DFT results

According to optB88-vdW//r²SCAN+rVV10, benzoic acid adsorbed on a-SiO2 with a surface OH coverage of 4.1 per nm² (supercell area of 1.45 nm²) (remark: not checked against measurements; one patch of a glass that a learned potential made; the slab has a lower form) has an adsorption energy for molecular (undissociated) adsorption, negative if favorable of -1.63 eV.

According to optB88-vdW//r²SCAN+rVV10, bis(tert-butylimido)bis(dimethylamido)molybdenum adsorbed on a full inhibitor layer of acetylacetone (enol) (bound by Hacac → C5H7O2* + ½ H2; 2.7 per nm²), less one molecule per cell, on W(110) (clean surface) (supercell area of 1.48 nm²) (remark: not checked against measurements; the inhibitors move aside, over an unknown barrier) has an adsorption energy for molecular (undissociated) adsorption, negative if favorable of -0.34 eV.

According to RPBE//r²SCAN+rVV10, isopropanol adsorbed on bare Ru(0001) (1.01 nm² cell) (remark: not checked against measurements) has an adsorption energy for molecular (undissociated) adsorption, negative if favorable of 0.03 eV.

At the r²SCAN+rVV10 level, benzoic acid adsorbed on amorphous Si3N4 with 4.3×10¹⁴ cm⁻² NH2 and 4.3×10¹⁴ cm⁻² NH (supercell area of 1.16 nm²) (remark: not checked against measurements; one patch of a glass that a learned potential made; the slab has a lower form) shows an adsorption energy for molecular (undissociated) adsorption, negative if favorable of -1.18 eV.